First-principles data

[r2SCAN-L] SrNiZnSi (R3m) (remark: doubtful: it includes the strain energy of another functional's geometry): formation energy = -0.4 eV per atom
[HSE06 hybrid DFT] tetragonal SrEu4Mg (#123): formation energy = 0.0 eV per atom
[MACE-MPA-0 (machine-learned potential)] hexagonal CoAl6Ge2 (#174): formation energy = -0.1 eV per atom
[r2SCAN+rVV10] trigonal CdSiS (#156): formation energy = 0.0 eV per atom
[r2SCAN meta-GGA] rhombohedral CdZrO3 (#167): formation energy = -2.7 eV per atom
[r2SCAN meta-GGA] monoclinic Ag2ZnSiS2Te2 (#5): formation energy = -0.3 eV per atom
[HSE06 hybrid DFT] rhombohedral Hg4Cd3Se2Te5 (#160) (remark: doubtful: it includes the strain energy of another functional's geometry): formation energy = -0.4 eV per atom
[WC] Nb3TaC3 (R3m) (remark: doubtful: it includes the strain energy of another functional's geometry): formation energy = -0.6 eV per atom
[r2SCAN meta-GGA] orthorhombic LuNiIn2 (#63): formation energy = -0.5 eV per atom
[DFT-LDA] tetragonal Li4RuO4 (#87): formation energy = -1.8 eV per atom
[mBEEF] orthorhombic BaMg3O4 (#65): formation energy = -2.5 eV per atom
[HSE06 hybrid DFT] MgSiAsP (C2), C2 order: formation energy = -0.4 eV per atom